Calculated properties

Compound & Space group & Case & Theory & Result & experiment \\
\hline
RaRhCuH$_6$ & P-6m2, no. 187 & - & r²SCAN & ρ 6.35 g/cm³; energy relative to competing phases 63 meV atom⁻¹; cohesion energy 3.05 eV per atom; density of states at the Fermi level 0.11 per eV per atom & - \\
SrCr$_3$Si & P4/nmm, no. 129 & - & r²SCAN & ρ 4.67 g/cm³; energy relative to competing phases 70 meV atom⁻¹; cohesion energy 3.53 eV per atom & - \\
Au$_4$S & P2$_1$/c, no. 14 & - & r2SCAN+rVV10 & ρ 14.80 g/cm³; energy relative to competing phases 41 meV atom⁻¹; cohesion energy 3.66 eV per atom; density of states at the Fermi level 0.26 per eV per atom & - \\
Sr2Y2O5 & P21/m & - & r²SCAN & ρ 5.20 g/cm³; energy relative to competing phases 34 meV atom⁻¹; cohesion energy 6.34 eV per atom & - \\
Zn$_3$O$_2$Te & Pm, no. 6 & - & r2SCAN+rVV10 & ρ 5.57 g/cm³; energy relative to competing phases 59 meV atom⁻¹; cohesion energy 3.44 eV per atom & - \\
La$_2$YRhO$_6$ & P2$_1$/m, no. 11 & - & r²SCAN & ρ 6.78 g/cm³; energy relative to competing phases 48 meV atom⁻¹; cohesion energy 6.48 eV per atom & - \\
Sb$_2$Te$_2$S & R-3m, no. 166 & - & vdW-DF3-opt2 & ρ 5.95 g/cm³; energy relative to competing phases -7 meV atom⁻¹; density of states at the Fermi level 0.00 per eV per atom & - \\
Cu(OH)Br & Pbca & - & r2SCAN+rVV10 & ρ 4.54 g/cm³; energy relative to competing phases 8 meV atom⁻¹; cohesion energy 3.45 eV per atom & - \\
La$_3$O$_4$F & R-3m, no. 166 & - & r²SCAN & ρ 5.25 g/cm³; energy relative to competing phases 161 meV atom⁻¹; cohesion energy 6.70 eV per atom & - \\
Cs$_2$PtI$_2$Cl$_4$ & I4/mmm, no. 139 & - & r2SCAN+rVV10 & ρ 4.95 g/cm³; energy relative to competing phases 30 meV atom⁻¹; cohesion energy 3.11 eV per atom & - \\
dhcp La & P63/mmc & - & r²SCAN & ρ 6.19 g/cm³; cohesion energy 3.93 eV per atom; density of states at the Fermi level 1.625 per eV per atom & density = 6.166 g/cm³ (double hexagonal, 298 K), cohesive energy = 4.491 eV per atom (sublimation energy) \\
Ti$_2$AuGa & Pmmn, no. 59 & non-spin-polarized & r²SCAN & ρ 9.36 g/cm³; cohesion energy 4.36 eV per atom; density of states at the Fermi level 0.898 per eV per atom & - \\
Mg$_5$P$_2$Te$_2$ & Pbam, no. 55 & - & r2SCAN+rVV10 & ρ 3.24 g/cm³; energy relative to competing phases 102 meV atom⁻¹; cohesion energy 3.16 eV per atom & - \\
CaAs$_2$Se$_4$ & R-3m, no. 166 & - & r²SCAN & ρ 4.84 g/cm³; cohesion energy 3.20 eV per atom & - \\
Co$_2$RhSi & P-3m1, no. 164 & - & r²SCAN & ρ 8.41 g/cm³; energy relative to competing phases 48 meV atom⁻¹; cohesion energy 5.28 eV per atom; density of states at the Fermi level 0.46 per eV per atom & - \\
Sc2Mg3Co3 & P-3m1 & - & r²SCAN & ρ 4.06 g/cm³; energy relative to competing phases 50 meV atom⁻¹; cohesion energy 3.55 eV per atom; density of states at the Fermi level 0.67 per eV per atom & - \\